DFT results

gaseous SnMe2(OMe)2⁻, doublet, anion of: dimethoxodimethyltin by ωB97X-D3(BJ) -> angle between two Sn–O bonds 169 deg